Calculated properties

We ran r²SCAN on a (001) slab of Zn2GeTe4 in I-4 and found that its E_surf is 0.39 J m-2.
When a (210) slab of MnSn3O8 in P2/c is calculated with r2SCAN+rVV10, the E_surf is 1.66 J m-2.
When a (10-11) slab of KBe4P3 in R-3m is calculated with r²SCAN, the E_surf is 0.47 J m-2.
We ran r²SCAN on a (113) slab of Zr2Ge3 in Pmmn and found that its E_surf is 1.11 J m-2.
We ran r²SCAN on a (111) slab of PdAu in I41/amd and found that its E_surf is 1.42 J m-2.
We ran r²SCAN on the (100) surface of InGaAl2O6 in C2/c and found that its E_surf is 0.62 J m-2.
When the (001) surface of Hg2SiO4 in Fddd is calculated with r²SCAN, the E_surf is 0.35 J m-2.
When a (110) slab of Sr2BiAlO6 in P21/c is calculated with r²SCAN, the E_surf is 0.89 J m-2.
When a (100) slab of Y3CTe in Pm-3m is calculated with r2SCAN+rVV10, the E_surf is 0.75 J m-2.
When a (100) slab of OsIrSiP7 in P21 is calculated with r²SCAN, the E_surf is 1.59 J m-2.
We ran r2SCAN+rVV10 on the (001) surface of ScIn22MoSe30S6 in Cm and found that its E_surf is 0.49 J m-2.
We ran r2SCAN+rVV10 on a (11-20) slab of D019 MgCd3 and found that its E_surf is 0.81 J m-2.
When the (11-1) surface of ScAl3N4 in Cm is calculated with r2SCAN+rVV10, the E_surf is 2.10 J m-2.
When a (12-32) slab of La7Al8ThO24 in R32 is calculated with r²SCAN, the E_surf is 1.63 J m-2.
When the (100) surface of Sb3AsS4Br3Cl in P1 is calculated with r²SCAN, the E_surf is 0.08 J m-2.
We ran r²SCAN on a (001) slab of Ag4In4(TeO4)(SO4)7 in Cm and found that its E_surf is 0.33 J m-2.
When a (10-2) slab of ZnGaAl2SiN5 in P21 is calculated with r²SCAN, the E_surf is 2.01 J m-2.
We ran r²SCAN on a (133) slab of ThRu2Be2 in Fddd and found that its E_surf is 1.71 J m-2.
When a (010) slab of Ca2TaO4 in Pbca is calculated with r²SCAN, the E_surf is 0.57 J m-2.
When a (013) slab of KTlTa2Te2O12 in Imm2 is calculated with r²SCAN (remark: may be polar), the E_surf is 1.05 J m-2.
When a (112) slab of La4Cu2Te3 in Cmc21 is calculated with r²SCAN, the E_surf is 0.81 J m-2.
When a (01-14) slab of LiAuGa2O4 in P-3m1 is calculated with r²SCAN, the E_surf is 1.11 J m-2.
When the (311) surface of PtRuP8F24 in Cmm2 is calculated with r2SCAN+rVV10, the E_surf is 0.09 J m-2.
When a (10-2) slab of triclinic bismuth orthoniobate is calculated with r²SCAN, the E_surf is 0.69 J m-2.